Simulation summary

[r2SCAN meta-GGA] amorphous indium-zinc oxide (2:1 In:Zn), H on metal at an O vacancy holding one H (charge +1) (remark: such values missed their lab check, which had only other elements; a learned potential made the glass; some sites aren't minima in HSE06; some sites include a lasting rearrangement of the glass): ²H quadrupole coupling constant magnitude C_Q averaged over the 5 sites where the ²H bonds to 1 In and 1 Zn = 0.059 MHz